ScInAl2O6 (R3) by DFT-PBEsol -> mean atomic volume 10 A^3/atom